Simulation summary

- NbSn2PtS8 [P2/m], freestanding sheet, 1 layer thick: vdW-DF2 (remark: doubtful) mean density of states in a window of roughly ±0.2 eV centred on EF 0.343 states/eV per atom
- BaRuPF [P4/nmm]: GGA-PBEsol mean density of states in a window of roughly ±0.2 eV centred on EF 0.295 states/eV per atom
- Mg2YAg(110) [F-43m], thickness t = 12.4 Å: GGA-PBEsol mean density of states in a window of roughly ±0.2 eV centred on EF 0.828 states/eV per atom
- MoPt3Cu2(101) [P4/mmm], thickness t = 10.7 Å: r²SCAN+SOC mean density of states in a window of roughly ±0.2 eV centred on EF 0.682 states/eV per atom
- W6Fe7(10-11) [R-3m], thickness t = 8.0 Å: GGA-PBEsol mean density of states in a window of roughly ±0.2 eV centred on EF 1.256 states/eV per atom, spin polarization near EF -12.86 %, highest spin moment of any atom 2.222 μB
- V4FeGe3(101) [I4/mcm], thickness t = 8.5 Å: r²SCAN (remark: doubtful) mean density of states in a window of roughly ±0.2 eV centred on EF 0.561 states/eV per atom, spin polarization near EF -6.89 %, highest spin moment of any atom 2.936 μB
- Ti2MoGe2Si4, (001) slab, ≈13-Å-thick layer with the outermost Si substituted by Pt, indices in the ordered crystal's lattice basis: r²SCAN mean density of states in a window of roughly ±0.2 eV centred on EF 0.636 states/eV per atom
- LaCu2P2(100) [P4/nmm], thickness t = 6.3 Å: GGA-PBEsol mean density of states in a window of roughly ±0.2 eV centred on EF 0.410 states/eV per atom